Computed values

Task: estimate the revPBE result for a (001) slab of TiGeSi [C2/c] (4.3 Å slab).
Answer: density of states within about 0.2 eV of the Fermi energy 0.699 states/eV per atom